DFT results

- NdInTe4 (P4/nbm, No. 125), face: (0 0 1): r2SCAN+rVV10, with faces that a learned potential relaxed and DFT didn't E_f (5 nm NP, from slabs relaxed by MLIP, not DFT) -0.667 eV per atom
- K2MgCl4 (I4/mmm, No. 139): r2SCAN+rVV10, with faces that a learned potential relaxed and DFT didn't E_f (5 nm NP, from slabs relaxed by MLIP, not DFT) -2.225 eV per atom
- La2Ga3 (Cmcm): PBEsol, with faces that a learned potential relaxed and DFT didn't E_f (5 nm NP, from slabs relaxed by MLIP, not DFT) -0.460 eV per atom
- Tl2CuAlF6 (Fm-3m, No. 225): r2SCAN, with faces that a learned potential relaxed and DFT didn't E_f (5 nm NP, from slabs relaxed by MLIP, not DFT) -2.510 eV per atom
- NdCuO2 (P6_3/mmc, No. 194): r2SCAN, with faces that a learned potential relaxed and DFT didn't E_f (5 nm NP, from slabs relaxed by MLIP, not DFT) -2.302 eV per atom
- KNdTe4 (P4/nbm, No. 125), face: (0 0 1): r2SCAN+rVV10, with faces that a learned potential relaxed and DFT didn't E_f (5 nm NP, from slabs relaxed by MLIP, not DFT) -1.002 eV per atom
- Nd2O2(CO3) (Cmcm, No. 63): r2SCAN, with faces that a learned potential relaxed and DFT didn't E_f (5 nm NP, from slabs relaxed by MLIP, not DFT) -2.882 eV per atom
- MgInAlO4 (C2/m, No. 12): r2SCAN+rVV10, with faces that a learned potential relaxed and DFT didn't E_f (5 nm NP, from slabs relaxed by MLIP, not DFT) -2.633 eV per atom